Q: What does r2SCAN give for a LiLaGe2(001) slab (Pnma, orthorhombic) (5.4 Å thick film)?
A: The VBM depth below vacuum is 3.28 eV.

Task: estimate the r2SCAN+D3(BJ) result for a sheet of W3S4Te2 (Cm) (1 layer).
Answer: energy of cleavage 0.48 J m-2

Task: estimate the r2SCAN result for Ge incorporated on the P sublattice in In2GaPAs2 (P1, triclinic) (1/6 substitution).
Answer: a-axis length 5.884 Å, unit-cell edge length b 7.250 Å, lattice parameter c 8.352 Å, average bond length at the dopant site (4 nearest neighbors) 2.548 Å and relative variation of the volume per atom 0.674 %

Task: estimate the PBEsol result for an Ag3Cu2(110) slab (P4mm, tetragonal) (4.0 Å thick film).
Answer: surface energy 1.28 J m-2

Task: estimate the r2SCAN result for P substituting for As (next to 1 Ga and 3 In) in In5GaN4As2 (P1) (1 in 4).
Answer: density of states N(E) averaged over approximately E_F ± 0.4 eV 0.057 states/eV per atom

Q: What does HISS give for neutral interstitial C in Pt2NiAgCu8 (P2/m, monoclinic) (24-atom simulation cell)?
A: The density of states N(E) averaged over approximately E_F ± 0.4 eV is 0.160 states/eV per atom.

Q: What does HISS give for a RbLiZnO2(100) slab (I-4m2, tetragonal) (5.2 Å thick film)?
A: The VBM depth below vacuum is 4.79 eV.

Task: estimate the RPA@r2SCAN result for Zr2Rh2SbAs (P-4m2, tetragonal).
Answer: E_mix (ref. ZrRhSb and ZrRhAs, both F-43m) 20.88 meV per atom

Q: What does r2SCAN give for P incorporated on the S sublattice in a sheet of Ta2S (1/8 substitution)?
A: The a-axis length is 3.317 Å, the out-of-plane distance between the outermost atoms is 6.952 Å, the average bond length at the dopant site (5 nearest neighbors) is 2.575 Å and the per-atom area change ΔA/A_0 is 0.035 %.

Q: What does r2SCAN+SOC give for an Ag2PdSn(11-20) slab (P-6m2, hexagonal) (9.0 Å thick film)?
A: The vacuum work function is 4.30 eV.

Task: estimate the PBEsol result for Bi incorporated on the Sr sublattice (8-fold site) in strontium orthogermanate (Sr2GeO4) (P21/c, monoclinic) (1/8 substitution).
Answer: net spin magnetization integrated over the cell 1 μ_B

Q: What does LDA give for the (10-11) surface of CoPt2Cu2 (R-3m) (9.2 Å film) (remark: doubtful: it includes the strain energy of another functional's geometry)?
A: The surface energy is 2.60 J m-2.

Q: What does SevenNet-0 (machine-learned potential) give for Sr3CaAl4O10 (P1, triclinic) (remark: doubtful: the cell and its end members may not have kept one structure)?
A: The E_mix (ref. Ca2Al2O5 and Sr2Al2O5, both Ima2) is 0.561 meV per atom.

Q: What does sX-LDA give for Br incorporated on the Cl sublattice (site 2 of 2) in SrTl2SnCl6 (R3, rhombohedral) (1/18 substitution)?
A: The computed widest DOS gap near the Fermi level E_F is 3.866 eV and the computed E_LUMO − E_HOMO is 3.866 eV.

Task: estimate the HSE06 result for W incorporated on the Mo sublattice (8-fold site) in Mo5Ge3C (P63/mcm, hexagonal) (1/20 substitution).
Answer: substitutional energy 0.65 eV

Q: What does PBEsol give for a La6In2Al(10-10) slab (P-62m, hexagonal) (21.9 Å thick film)?
A: The surface energy is 0.95 J m-2.

Q: What does WC give for PdAgO2 (C2/m, monoclinic) (remark: doubtful: the gap is so narrow that the bands may be crossed or inverted)?
A: The computed smallest direct gap is 0.382 eV.

Task: estimate the rVV10 result for Ti3Sn12S15P2Se13 (Cm, monoclinic) (dopants close together).
Answer: pair association energy (negative favors association) -0.165 eV

Q: What does GAM give for Ti incorporated on the Cr sublattice in RbCdCrCl6 (P312, trigonal) (1/6 substitution) (remark: doubtful: it includes the strain energy of another functional's geometry)?
A: The substitutional energy is -1.42 eV.

Task: estimate the vdW-DF result for a neutral Ga vacancy in Ca2LaCu4Ga2 (C2/m) (27-atom cell, from the pure elements) (remark: doubtful: it includes the strain energy of another functional's geometry).
Answer: formation energy E_f 1.52 eV

Task: estimate the HSE06 result for an IrRhPd(10-10) slab (P-3m1, trigonal) (7.0 Å thick film).
Answer: density of states N(E) averaged over approximately E_F ± 0.2 eV 0.812 states/eV per atom

Q: What does SOGGA give for vanadium incorporated on the Cr sublattice (4-fold site) in MgCr5Se8 (I-4m2, tetragonal) (1/10 substitution)?
A: The net spin magnetization integrated over the cell is 31 μ_B and the maximum spin magnetic moment on a single atom is 3.544 μ_B.

Task: estimate the r2SCAN result for a neutral Ag-site vacancy in Ca3PdAg2 (P4/mmm, tetragonal) (24-atom simulation cell).
Answer: mean outward displacement of first-shell atoms from the defect site 0.005 Å and largest displacement magnitude among host-lattice atoms 0.061 Å

Q: What does PBEsol give for neutral antisite Mo on the Zr sublattice (site 2 of 2) in Zr3Nb2MoN6 (P-6m2, hexagonal) (pure-element reservoirs, 48-atom supercell)?
A: The formation energy E_f is 2.31 eV.

Q: What does r2SCAN+D4 give for a neutral As-site vacancy (next to 3 B and 1 Ga) in GaBAs2 (P3m1, trigonal) (pure-element reservoirs, 36-atom supercell) (remark: doubtful)?
A: The formation energy E_f is 1.54 eV.

Task: estimate the rev-vdW-DF2 result for BaSr4Ca (P4/mmm, tetragonal) (remark: doubtful: it includes the strain energy of another functional's geometry).
Answer: enthalpy of formation 0.02 eV atom⁻¹

Q: What does vdW-DF-cx give for Cd incorporated on the Zn sublattice (site 1 of 2) in CrZn6 (I4/mmm, tetragonal) (1/24 substitution) (remark: doubtful: it includes the strain energy of another functional's geometry)?
A: The substitutional energy is 0.47 eV.

Q: What does PBEsol+SOC give for a neutral O-site vacancy (site 5 of 12) in ZnV2O4 (P3m1, trigonal) (42-atom simulation cell)?
A: The density of states N(E) averaged over approximately E_F ± 0.4 eV is 0.597 states/eV per atom, the net spin magnetization integrated over the cell is 23.85 μ_B, the maximum spin magnetic moment on a single atom is 1.945 μ_B and the max. abs. orbital moment on a single atom is 0.046 μ_B.

Q: What does PET-OMAD-S (machine-learned potential) give for ZnCPN (Fdd2)?
A: The highest Γ-point phonon frequency of the simulation cell is 1909 cm-1.

Q: What does HSE06 give for Pd incorporated on the Cu sublattice in stannite copper cadmium tin sulphide (1/8 substitution) (remark: doubtful)?
A: The net spin magnetization integrated over the cell is 1 μ_B and the maximum spin magnetic moment on a single atom is 0.468 μ_B.

Task: estimate the r2SCAN result for a TiNbSi(10-10) slab (P-62m, hexagonal) (17.6 Å thick film).
Answer: density of states N(E) averaged over approximately E_F ± 0.2 eV 0.619 states/eV per atom

Task: estimate the r2SCAN result for a neutral Sb interstitial in LaNiSb2 (P4/nmm) (32-atom cell).
Answer: largest displacement magnitude among host-lattice atoms 0.947 Å